* Si3N4, struck N lattice atom, β-Si3N4, 3-fold-axis site, 3-coordinated (Si), 182 atoms at 0 K, PKA along hexagonal [-0.96 1 -0.04 0.97], 15° from the nearest bonded-neighbour direction, 0.5 Å impact parameter on the Si atom 1.7 Å ahead: r2SCAN molecular dynamics (remark: not checked against measurements; from the kinematics of one head-on collision with a free atom) minimum Xe ion energy to give the threshold recoil (for any lasting damage) 118 eV, minimum electron energy to give the threshold recoil (for any lasting damage) 216 keV
* InGaAs2, struck Ga lattice atom, CuAu-ordered ZB, knock-on atom with 4 As neighbours, 144-atom box at 0 K, recoil direction [0.79 -1 -0.08], 30° off the nearest bond, undeflected path passing 0.6 Å from the Ga atom 4.1 Å ahead: r2SCAN molecular dynamics (remark: not checked against measurements; from the kinematics of one head-on collision with a free atom) minimum Xe ion energy to give the threshold recoil (for any lasting damage) 13.8 eV, minimum electron energy to give the threshold recoil (for any lasting damage) 306 keV
* GaN (P63mc), recoiling Ga atom, wurtzite structure, bonded to 4 N, 192-atom cell at 0 K, kicked about 3° off [10-10], 59° from pointing at a bonded neighbour, on a line that passes 0.6 Å from the N atom 3.7 Å ahead: r2SCAN molecular dynamics (remark: not checked against measurements; from the kinematics of one head-on collision with a free atom) minimum Xe ion energy to give the threshold recoil (for any lasting damage) 54.2 eV, minimum electron energy to give the threshold recoil (for any lasting damage) 851 keV